First-principles data

| Formula | Case | Theory | Remark | ΔE, separated reactants → adsorbed products [eV] |
|---|---|---|---|---|
| clean TiN(100) | reaction Ru(cymene)(chd) → Ru(cymene)* + chd* (Ru(cymene)(chd) = (1,3-cyclohexadiene)(p-cymene)ruthenium) at a full inhibitor layer of bis(dimethylamino)dimethylsilane (bound by SiMe2(NMe2)2 → SiC4H12N* + C2H6N*; 1.1 per nm²), 1.78 nm² supercell | optB88-vdW//r²SCAN+rVV10 | not checked against measurements; a spectator ligand has slipped on or left its metal; other bonds change too | -0.11 |